Within r2SCAN meta-GGA, Rb2ScPuO6 in Fm-3m is found to have a calculated band gap of 1.84 eV.